Computed values

## TiMo2Al (space group F-43m), Ni substituting for Al, 1 in 16
rev-vdW-DF2 results
DOS near EF (about ±0.4 eV): 0.848 states/eV per atom

## Bi2Te3-type In2Te3 (space group R-3m), Re substituting for In, 1 in 14
r2SCAN meta-GGA results
DOS near EF (about ±0.4 eV): 0.311 states/eV per atom

## TaMoN (space group P4/nmm)
r2SCAN meta-GGA results
DOS near EF (about ±0.4 eV): 0.271 states/eV per atom

## V13Cr3 (space group Amm2), neutral H interstitial, 32-atom cell
DFT-LDA results
DOS near EF (about ±0.4 eV): 1.310 states/eV per atom